When IrTa2ZrSi4 [Pm, monoclinic] is calculated with DFT-PBEsol, the lattice constant a is 5.080 Å, the lattice constant b is 3.827 Å, the lattice constant c is 6.324 Å, the density is 10.30 g/cm³, the mean distance to the nearest neighbour is 2.496 Å and the β of the conventional cell is 96.41 °.
We ran DFT-PBEsol on GaScO3 [R3c, rhombohedral] (+1% biaxial strain in the (0001) plane) and found that its energy relative to the unstrained cell is 2.616 meV/atom and its mean in-plane stress, positive in tension is 3.856 GPa.